At the HSE06 level, a (10-11) surface slab of CoPt$_{4}$ (parent-cubic {733} orientation, thickness of about 7 Å, with replacement of the outermost platinum by nickel) shows a calculated band gap of 0.00 eV.